First-principles data

* V5Ni in P2/m, #10, biaxially strained by +1% in the (001) plane: MEAM (force field) lowest zone-center optical phonon frequency (negative if imaginary) 115.0 1/cm
* Ti3Rh in Cmcm, #63: PET-OMAD-S (machine-learned potential) volume 15.1 Å³ per atom
* RbIrS2 in P-3m1: MS1 hole effective mass m_h* harmonically averaged over directions 0.958 m₀
* oxygen in Cmme, #67: HSE06+D3 lowest zone-center optical phonon frequency (negative if imaginary) 61.71 1/cm
* Ta4Ru3Al in P4/mmm, #123: PET-OMAD-S (machine-learned potential) formation energy from the elements -0.27 eV per atom
* ordered InSi0.5Ge0.5S3 in Cm, #8: optB86b-vdW (remark: doubtful) hole effective mass m_h* harmonically averaged over directions 0.672 m₀
* Cu3Au-type Ni3In: TPSS average DOS within approximately ±0.2 eV of the Fermi level 0.889 states/eV per atom, mean magnitude of the group velocity on the Fermi surface 2.555 10⁵ m/s, spin polarisation near the Fermi level -57.11 %, maximum site-projected spin moment 0.268 Bohr magnetons
* KZnSb in P-6m2, #187: QSGW calculated lowest direct bandgap 1.730 eV
* RhNiCu2 in Pmm2: PET-OMat-S (machine-learned potential) formation energy from the elements 0.05 eV per atom
* ordered In0.4Al0.4Ga0.2P0.8As0.2 in Imm2, #44: DFT (LDA) m_e* 0.11 m₀
* TiPd7 in Fm-3m: AM05 calculated bandgap 0.00 eV
* ordered Cd0.75Hg0.25S0.25Se0.75 in Amm2, #38: LAK m_e* 0.08 m₀
* NbRhAl2 in P4/mmm, #123: MACE-MPA-0 (machine-learned potential) (remark: without LO-TO splitting) highest optical phonon frequency at Γ 354 1/cm
* Sr2Cr3As2O2 in I-4m2, #119, at p = 4 GPa: DFT (r2SCAN) net magnetic moment μ 0.34 μB/atom
* MgVO3 in Cmcm, #63, -3% [001] uniaxial strain: DFT (r2SCAN) lowest zone-center optical phonon frequency (negative if imaginary) 95.57 1/cm
* Nb6RuSn in Pm-3, #200: PET-MAD-S 1.6 (machine-learned potential) formation energy from the elements -0.18 eV per atom